Calculated properties

* triclinic Zn2InF8 (P-1): r²SCAN+rVV10 shifted to the HSE06 gap refractive index at long wavelengths 2.65, electronic permittivity 7.02, refractive index at 589 nm 1.73, birefringence at long wavelengths 1.953, birefringence at 589 nm 0.756, onset of direct absorption at 1 per μm 0.73 eV
* monoclinic Cs4AgAuP2 (C2/m): r²SCAN+rVV10 shifted to the HSE06 gap refractive index at long wavelengths 2.60, electronic permittivity 6.77, refractive index at 589 nm 3.23, birefringence at long wavelengths 0.449, birefringence at 589 nm 1.227, onset of direct absorption at 1 per μm 1.66 eV
* rhombohedral CrVS3 (R-3): r²SCAN shifted to the HSE06 gap refractive index at long wavelengths 3.46, electronic permittivity 12.0, refractive index at 589 nm 3.66, birefringence at long wavelengths 0.442, birefringence at 589 nm 0.774, onset of direct absorption at 1 per μm 1.52 eV
* CaBi4S7 (Cm): r²SCAN+rVV10 shifted to the HSE06 gap refractive index at long wavelengths 3.18, electronic permittivity 10.1, refractive index at 589 nm 3.79, birefringence at long wavelengths 0.259, birefringence at 589 nm 0.544, onset of direct absorption at 1 per μm 1.88 eV
* Sr2CoIrO6 (P-1): r²SCAN+U shifted to the HSE06 gap refractive index at long wavelengths 2.81, electronic permittivity 7.92, refractive index at 589 nm 2.11, birefringence at long wavelengths 0.150, birefringence at 589 nm 0.201, onset of direct absorption at 1 per μm 1.45 eV
* rhombohedral K2Zn(SeO3)2 (R-3m): r²SCAN shifted to the HSE06 gap refractive index at long wavelengths 1.79, electronic permittivity 3.20, refractive index at 589 nm 1.82, birefringence at long wavelengths 0.160, birefringence at 589 nm 0.174, Abbe number 42
* rhombohedral NiPuF6 (R-3): r²SCAN+U shifted to the HSE06 gap refractive index at long wavelengths 1.57, electronic permittivity 2.47, refractive index at 589 nm 1.59, birefringence at long wavelengths 0.042, birefringence at 589 nm 0.046, Abbe number 47
* triclinic C11H13BrN2O2S2 (P-1): r²SCAN+rVV10 shifted to the HSE06 gap refractive index at long wavelengths 1.95, electronic permittivity 3.80, refractive index at 589 nm 2.12, birefringence at long wavelengths 0.692, birefringence at 589 nm 1.016, onset of direct absorption at 1 per μm 2.97 eV
* Cs8HBr4Cl3 (R-3m): r²SCAN+rVV10 shifted to the HSE06 gap refractive index at long wavelengths 1.61, electronic permittivity 2.61, refractive index at 589 nm 1.64, birefringence at long wavelengths 0.002, birefringence at 589 nm 0.003, Abbe number 34
* tetragonal Li2SrThF8 (I-4): r²SCAN shifted to the HSE06 gap refractive index at long wavelengths 1.47, electronic permittivity 2.16, refractive index at 589 nm 1.48, birefringence at long wavelengths 0.016, birefringence at 589 nm 0.016, Abbe number 100
* caesium nitrate-II: r²SCAN shifted to the HSE06 gap refractive index at long wavelengths 1.60, electronic permittivity 2.57, refractive index at 589 nm 1.62, birefringence at long wavelengths 0.002, birefringence at 589 nm 0.002, Abbe number 48; vs lab value: refractive index 1.55 (hexagonal)
* monoclinic Ba3TiTa4O15 (Pc): r²SCAN shifted to the HSE06 gap refractive index at long wavelengths 2.12, electronic permittivity 4.47, refractive index at 589 nm 2.17, birefringence at long wavelengths 0.036, birefringence at 589 nm 0.042, Abbe number 27
* triclinic Li2FeTeO6 (P1): r²SCAN+U shifted to the HSE06 gap refractive index at long wavelengths 2.67, electronic permittivity 7.15, refractive index at 589 nm 3.18, birefringence at long wavelengths 0.767, birefringence at 589 nm 1.525, onset of direct absorption at 1 per μm 1.57 eV
* Cd2TeS (I-42d): r²SCAN+rVV10 shifted to the HSE06 gap refractive index at long wavelengths 2.53, electronic permittivity 6.39, refractive index at 589 nm 2.80, birefringence at long wavelengths 0.003, birefringence at 589 nm 0.035, onset of direct absorption at 1 per μm 1.76 eV
* trigonal Cs2PtC2 (P-3m1): r²SCAN shifted to the HSE06 gap refractive index at long wavelengths 2.46, electronic permittivity 6.06, birefringence at long wavelengths 1.173, birefringence at 589 nm 4.523, onset of direct absorption at 1 per μm 2.00 eV, computed onset above band gap 0.07 eV
* monoclinic K3PmHo2Se6 (C2/m): r²SCAN+rVV10 shifted to the HSE06 gap refractive index at long wavelengths 2.28, electronic permittivity 5.21, refractive index at 589 nm 2.43, birefringence at long wavelengths 0.129, birefringence at 589 nm 0.178, Abbe number 11
* rhombohedral Ca2SeCl2 (R-3m): r²SCAN+rVV10 shifted to the HSE06 gap refractive index at long wavelengths 1.89, electronic permittivity 3.56, refractive index at 589 nm 1.94, birefringence at long wavelengths 0.041, birefringence at 589 nm 0.049, Abbe number 26
* tetragonal LiAg2PS4 (I-42m): r²SCAN shifted to the HSE06 gap refractive index at long wavelengths 2.33, electronic permittivity 5.43, refractive index at 589 nm 2.46, birefringence at long wavelengths 0.108, birefringence at 589 nm 0.137, Abbe number 13
* serpentine Ni3Ge2O5(OH)4 (P31m): r²SCAN+U+rVV10 shifted to the HSE06 gap refractive index at long wavelengths 1.74, electronic permittivity 3.02, refractive index at 589 nm 1.76, birefringence at long wavelengths 0.026, birefringence at 589 nm 0.024, Abbe number 41
* monoclinic K3Pm2DyTe6 (C2/m): r²SCAN+rVV10 shifted to the HSE06 gap refractive index at long wavelengths 2.51, electronic permittivity 6.29, refractive index at 589 nm 2.83, birefringence at long wavelengths 0.183, birefringence at 589 nm 0.339, onset of direct absorption at 1 per μm 2.74 eV
* langasite-type La3Ga5SnO14: r²SCAN shifted to the HSE06 gap refractive index at long wavelengths 1.88, electronic permittivity 3.55, refractive index at 589 nm 1.91, birefringence at long wavelengths 0.016, birefringence at 589 nm 0.016, Abbe number 44
* cubic Cs2TlIrI6 (Fm-3m): r²SCAN shifted to the HSE06 gap + spin-orbit coupling refractive index at long wavelengths 2.47, electronic permittivity 6.09, refractive index at 589 nm 3.29, onset of direct absorption at 1 per μm 1.91 eV, computed onset above band gap 0.13 eV, onset of direct absorption at 10 per μm 2.22 eV
* triclinic C26H42N4 (P-1): r²SCAN+rVV10 shifted to the HSE06 gap refractive index at long wavelengths 1.67, electronic permittivity 2.80, refractive index at 589 nm 1.70, birefringence at long wavelengths 0.126, birefringence at 589 nm 0.152, Abbe number 33
* monoclinic C24H14O (P21): r²SCAN+rVV10 shifted to the HSE06 gap refractive index at long wavelengths 2.11, electronic permittivity 4.46, refractive index at 589 nm 2.36, birefringence at long wavelengths 0.278, birefringence at 589 nm 0.323, onset of direct absorption at 1 per μm 2.68 eV
* triclinic C19H15NO2S (P-1): r²SCAN+rVV10 shifted to the HSE06 gap refractive index at long wavelengths 1.88, electronic permittivity 3.54, refractive index at 589 nm 1.98, birefringence at long wavelengths 0.390, birefringence at 589 nm 0.480, Abbe number 10
* tetragonal SrMg2Bi2 (I4/mmm): r²SCAN shifted to the HSE06 gap + spin-orbit coupling refractive index at long wavelengths 3.97, electronic permittivity 15.7, refractive index at 589 nm 4.38, birefringence at long wavelengths 0.753, birefringence at 589 nm 0.089, onset of direct absorption at 1 per μm 0.61 eV
* triclinic C20H10O4 (P-1): r²SCAN+rVV10 shifted to the HSE06 gap refractive index at long wavelengths 1.93, electronic permittivity 3.72, refractive index at 589 nm 2.08, birefringence at long wavelengths 0.256, birefringence at 589 nm 0.317, onset of direct absorption at 1 per μm 2.79 eV
* monoclinic NaPuSn2Te4 (P2/m): r²SCAN+rVV10 shifted to the HSE06 gap refractive index at long wavelengths 3.40, electronic permittivity 11.6, refractive index at 589 nm 3.62, birefringence at long wavelengths 0.156, birefringence at 589 nm 0.622, onset of direct absorption at 1 per μm 1.20 eV
* rhombohedral Sr4P2IBr (R-3m): r²SCAN+rVV10 shifted to the HSE06 gap refractive index at long wavelengths 2.27, electronic permittivity 5.17, refractive index at 589 nm 2.52, birefringence at long wavelengths 0.006, birefringence at 589 nm 0.063, onset of direct absorption at 1 per μm 2.38 eV
* C9H9CrNO7 (Cc): r²SCAN+rVV10 shifted to the HSE06 gap refractive index at long wavelengths 1.80, electronic permittivity 3.25, refractive index at 589 nm 1.87, birefringence at long wavelengths 0.117, birefringence at 589 nm 0.153, Abbe number 15
* triclinic AsS2 (P-1): r²SCAN+rVV10 shifted to the HSE06 gap refractive index at long wavelengths 2.83, electronic permittivity 8.01, refractive index at 589 nm 3.19, birefringence at long wavelengths 0.499, birefringence at 589 nm 0.820, onset of direct absorption at 1 per μm 2.49 eV
* Na4CoIr3S8 (R-3m): r²SCAN shifted to the HSE06 gap refractive index at long wavelengths 2.87, electronic permittivity 8.23, refractive index at 589 nm 3.25, birefringence at long wavelengths 0.539, birefringence at 589 nm 0.886, onset of direct absorption at 1 per μm 1.73 eV